First-principles data

Calculations on sodalite-type Ca4Al6O13 (temperature: 300) with Boltzmann equation in the hybrid HSE06 yield an average phonon broadening relative to mode frequency at 300 K from the BTE with the HSE06 hybrid functional of 1.30 %.
With r2SCAN, we obtain for hexagonal Ga1 Ni3 Ta2 in P63/mmc a modulus of rigidity (G) of 95 GPa and a Young's modulus of elasticity of 249 GPa.
With r²SCAN+U, we obtain for triclinic B4 Fe1 Li4 Mn3 O12 in P1 a modulus of rigidity (G) of 44 GPa and a Young's modulus of elasticity of 116 GPa.
Calculations on orthorhombic Ba4 Ga1 O1 in Cmcm with r2SCAN yield a bulk modulus K of 15 GPa.
With r2SCAN, we obtain for InZr2Te4 in P2/m a lowest plasma energy ħω_p over all polarisations of 1.34 eV, a ratio of the second-largest to the largest principal plasma energy of 0.95, a planar-surface α_s of 64 %, a visible light transmittance of a film 200 nm thick of 1 %, a plasmonic FOM (−Re ε/Im ε) at 555 nm of 0.00 and a reflectance (555 nm) of 26 %.
Calculations on tetragonal Mg1 Te4 Zn3 in I-42m with r²SCANh yield a static dielectric constant κ of 9.3.
With r2SCAN, we obtain for tetragonal Br4 Cu1 Tl2 in P4/mmm a formation enthalpy of -0.73 eV/atom.
With r2SCAN, we obtain for cubic Al2 C1 Sc6 in Fm-3m a mean atomic volume of 19.9 A^3/atom.
Calculations on tetragonal Au1 O1 Sc3 in I4/mcm with HSE06 yield a calculated VBM–CBM gap of 0.00 eV.
With DD-r²SCANH with spin-orbit coupling, we obtain for tetragonal Al1 Cu1 Hg2 S4 in I-4 a calculated VBM–CBM gap of 1.30 eV.
Calculations on the (02-21) surface plane of trigonal Au2 Cd3 in P-3m1 with r2SCAN (remark: perhaps lowered by a distortion) yield a surface energy σ of 0.74 J/m^2.
With r2SCAN, we obtain for KCrSnS4 in Pm a bulk modulus K of 38 GPa.
Calculations on ScAlO3 perovskite in Pnma with r2SCAN yield a modulus of rigidity (G) of 132 GPa and a Young's modulus of elasticity of 331 GPa. In experiments on it, the shear modulus is 140 GPa (perovskite, isotropic aggregate value).
Calculations on tetragonal O8 Si1 Zr3 in I-42m with HSE06 yield a highest Γ-point phonon frequency without LO–TO splitting (HSE06) of 853 1/cm, a HSE06 integrated intensity of the strongest infrared band of 4552 km/mol per formula unit, a volume-normalised total infrared band strength at the HSE06 level of 108.45 km/mol per Å³, a fraction of the total IR intensity in the strongest line (HSE06) of 33 % and a HSE06 frequency of the most intense IR mode of 580 1/cm.
With r2SCAN, we obtain for orthorhombic Cu1 Mg4 Y1 in Cmmm a crystal density of 3.15 g/cm³, an E_compound − E_competing phases of -3 meV/atom, an energy of cohesion of 2.61 eV/atom and a N(E_F) of 0.49 per eV per atom.
Calculations on tetragonal Bi2 Br1 Cl1 O2 in P4/nmm with DD-r²SCANH with spin-orbit coupling yield a calculated VBM–CBM gap of 3.29 eV.
With Boltzmann equation in r²SCAN+rVV10, we obtain for MgCd3S4 in P-43m a r2SCAN Boltzmann-transport lattice thermal conductivity anisotropy (highest/lowest direction) at 300 K of 1.00, a lattice thermal conductivity along the least conductive direction at 300 K (BTE, r2SCAN) of 7.79 W/(m K), a mode-averaged phonon linewidth normalized by frequency at 300 K in r2SCAN with van der Waals corrections of 1.3 % and a lattice thermal conductivity (κ_xx + κ_yy + κ_zz)/3 at 300 K (r2SCAN, BTE) of 7.79 W/(m K).
With phonons at Γ and the response to a field (r²SCAN), we obtain for monoclinic Ge1 Mg1 Na2 O4 in Pc a static dielectric constant used in AMSET of 5.4 and an effective PO phonon energy ħω_PO of 63 meV.
Calculations on Ti3GaC in Pm-3m with r2SCAN yield a net magnetization of 0.00 μB per atom.
With Boltzmann equation in the hybrid HSE06, we obtain for orthorhombic Cu3 S1 Se2 in Cmcm (remark: without scattering by electrons; metallic, and in good metals electrons carry most of the heat; the lattice part leaves out scattering by electrons, so may be too high) a κ_lat anisotropy (most conductive over least conductive direction) at T = 300 K in HSE06 of 2.87, a lowest principal lattice thermal conductivity κ_lat at T = 300 K with the HSE06 hybrid functional of 1.19 W/(m K) and an average lattice thermal conductivity at 300 K from the Boltzmann transport equation (HSE06) of 2.54 W/(m K).
Calculations on cubic B1 Sc3 Tl1 in Pm-3m with r2SCAN yield a net magnetization of 0.00 μB per atom.
With perturbation theory (r²SCAN), we obtain for tetragonal In2 Se4 Zn1 in I-4 a clamped-ion permittivity ε_∞ used for AMSET transport calculations of 6.9.
Calculations on rhombohedral Mo3 N2 in R-3m with r2SCAN yield a modulus of rigidity (G) of 154 GPa and a Young's modulus of elasticity of 401 GPa.
Calculations on the (001) surface plane of tetragonal As4 Be1 Hg1 Sn2 in I-42m with r²SCAN+rVV10 yield a surface energy σ of 0.74 J/m^2.